a-BN (sp²), reaction B-N + HCl → B-Cl + H-N of one molecule with one B-N bond, at one 1.44 Å bond picked for a low transition state, with the attacked B bonded to 3 N, and the leaving N to 3 B at angles of 106° and 112° to the bond, before the molecule comes | r²SCAN+rVV10 (remark: the glass is a bond-switching model) | q_Bader(attacked B): 2.26 e | partial charge (Bader) on the leaving N: -2.25 e
Si2H6* dissociation to 2 SiH3* on Mo(110) pre-covered with 8.9 Cl atoms/nm², 1.12 nm² cell | harmonic transition-state theory on optB88-vdW//rev-vdW-DF2 (remark: the same calculation in rev-vdW-DF2 missed its lab check on clean surfaces' barriers; the layer rearranges into a higher form than its reference, and a lower one may exist; any barrier to entering the layer is left out; only an estimate, as no saddle converged) | log10 of the unblocked reaction probability per gas-surface encounter at 300 °C (no blocking by the layer): -16.3
the reaction Ir(EtCp)(cod)* + H* → Ir(cod)* + EtCpH* on Ir(211), EtCpH: 1-ethylcyclopentadiene, cod: 1,5-cyclooctadiene | rev-vdW-DF2 (remark: this method puts whole depositions too far uphill; an adsorbate's ring lies on the surface, and has nearly left its metal) | reaction energy with each species adsorbed separately: -1.35 eV
initially unpassivated RuAl(110) with iodine adsorbed to an areal density of 12.0 atoms/nm², removal of one surface atom as RuI(g), 1.00 nm² cell | r²SCAN+rVV10 (remark: not checked against measurements; a rebuilt layer, which a real surface needn't reach; an upper bound; r2SCAN+rVV10's magnetism here may be an artefact) | minimum removal energy over the sites sampled, any ligands coming from the surface: 5.07 eV
amorphous indium gallium zinc oxide with an atomic ratio of In:Ga:Zn = 3:1:1, In atom (bonded to 6 O; 3.88 Å from the defect) at an O vacancy holding one H (charge -1; as H on metal; the missing O was bonded to 2 In and 2 Zn; nearest metals Zn at 1.7 Å, In at 1.9 Å, Zn at 2.2 Å, In at 2.4 Å and Zn at 3.3 Å) | LAK on r²SCAN geometries (remark: such values missed their lab check, which had only other elements; a learned potential made the glass; it may ionize in a larger cell; metals trap two of the electrons, and in HSE06 such forms are almost never as stable as charge +1) | ¹¹⁵In quadrupolar coupling constant C_Q: 234 MHz
single Mo adatom on graphene under 3% of biaxial tension | rev-vdW-DF2 (remark: the same calculation in r2SCAN+rVV10 missed its lab check on barriers; assumes that the spin changes freely along the path; functionals disagree on its spin) | hopping diffusion barrier E_hop along the lowest-barrier direction: 0.383 eV
an intermediate of the gas-phase ligand exchange Ru(acac)2(CO)2 + BH3 → RuH(acac)(CO)2 + BH2OC(CH3)(CHC(CH3)(O)), singlet, with both the old and the new bonds; acac: acetylacetonate | ωB97M-V//ωB97X-D3(BJ) (remark: not checked against measurements) | enthalpy at 298 K with respect to the infinitely separated reactants: -96.4 kJ mol⁻¹
indium gallium oxide (amorphous, 2 In per 1 Ga), O atom (bonded to 1 In and 2 Ga at 1.88 to 2.22 Å), defect-free, quenched sample 7 | r²SCAN (remark: such values missed their lab check; a learned potential made the glass) | oxygen-17 quadrupolar coupling C_Q: 2.86 MHz | quadrupolar asymmetry parameter ηQ: 0.79
wurtzite GaN (space group P63mc), S on N's site next to a vacancy of Ga, charge -1, C1 but nearly Cs symmetry, local vibrational mode: the 4th highest of 4, in a phonon gap | r²SCAN (remark: its lab check passed, but had no case like this) | harmonic wavenumber ν̃: 351 1/cm
β-Ga2O3(010) fluorinated to 2.9 terminal F and 8.7 bridging F per nm², etch step *GaF3 + HCl(g) → *GaF3-Cl + H (on 1 O), where Cl is shared with Ga (HCl splitting its H-Cl bond), 1.37 nm² cell | r²SCAN+rVV10 (remark: other bonds change too; the product isn't quite the equation's; the surface is metastable, as it has a lower form) | ΔE_ZPE for forming the product from the separated reactants: 0.17 eV
BAs (F-43m) with Mg on 3.12% of the B sites (1.1×10²¹ cm⁻³), periodic array of neutral dopants, at the undoped r2SCAN lattice, no spin-orbit coupling | TASK on r²SCAN geometries (remark: the same calculation in HSE06 missed its lab check) | computed bandgap shift of the undoped host with the same number of holes and a uniform compensating background: 0.020 eV | optical effective mass for the same hole doping modelled by a uniform neutralising background instead of dopants: 0.312 m_e | bare plasma frequency ωp of the pristine host at equal hole density in a uniform neutralising background: 2.25 eV
InN(0001) surface with spectator H adatoms away from the reaction site, reaction GaCH3(g) + NH2* → NH(GaH(CH3))* (insertion in a surface bond) at a surface In atom, H on three top atoms in four, a neighbouring In bears H, 1.30 nm² cell | r²SCAN+rVV10 (remark: not checked against measurements; its electronic state is in doubt; the path was followed in a higher electronic state; the surface has already gained unpaired spins; the surface rearranged as it relaxed) | energy of adsorption before reaction, with negative values for bound states: -2.64 eV
Cr adatom at a close-packed Ni(100) step | r²SCAN+rVV10 (remark: this method missed its lab check on barriers) | upper-terrace diffusion barrier (hopping): 0.390 eV | edge-diffusion activation barrier at the lower step edge (hop mechanism): 0.249 eV | downhill hopping barrier across the step, from the upper edge: 0.861 eV | ΔEES for the hopping mechanism, ETS(descent) − ETS(terrace): 0.547 eV | descent saddle-point energy for the exchange mechanism, relative to the upper-edge adsorption site: 0.944 eV | EES (exchange), descent saddle relative to terrace saddle: 0.630 eV
gaseous HfCl3(NCO), name: trichloro(isocyanato)hafnium | binary-encounter-Bethe (BEB) theory on G0W0 levels//ωB97X-D3(BJ) (remark: not checked against measurements) | total electron impact ionisation cross-section at 100 eV: 17.6 Å² | total electron impact ionisation cross-section at 200 eV: 14.1 Å² | total electron impact ionisation cross-section at 500 eV: 8.29 Å² | total electron impact ionisation cross-section at 1000 eV: 5.04 Å²
inward diffusion of N at the ferromagnetic Co(0001) surface, the most weakly bound atom of an adsorbed layer of 4.2 N atoms/nm² (2 per cell), with the others left on the surface, from its most stable site on the surface to that up to 2.15 Å deep | BEEF-vdW on rescaled rev-vdW-DF2 geometries (remark: not checked against measurements; a lower route may have been missed) | overall activation barrier Ea (not ZPE-corrected): 1.42 eV
amorphous indium gallium zinc oxide with an atomic ratio of In:Ga:Zn = 4:1:1, In atom (bonded to 4 O; 3.21 Å from the defect) at an O vacancy holding one H (charge -1; as H on metal; the missing O was bonded to 1 In and 2 Ga; nearest metals Ga at 1.6 Å, In at 1.7 Å, Ga at 2.1 Å, In at 3.5 Å and In at 3.6 Å) | LAK on r²SCAN geometries (remark: such values missed their lab check, which had only other elements; a learned potential made the glass; it may ionize in a larger cell; metals trap two of the electrons, and in HSE06 such forms are almost never as stable as charge +1; the sign means little, as η is near 1) | ¹¹⁵In quadrupolar coupling constant C_Q: 119 MHz